Computed values

Fm-3m NiSi2(110) on Ima2 Ca2Ga2O5(010)
functional: r2SCAN+rVV10
remark: this method failed a lab check: work of separation
interfacial work of separation: 1.33 J/m^2

cubic RhSi (110)/orthorhombic KNbO3 (010)
functional: r2SCAN+rVV10 with HSE06 band edges
remark: this method failed a lab check: a barrier's change between two metals on one substrate
Schottky barrier height for electrons: -0.195 eV
Schottky barrier height for holes: 3.49 eV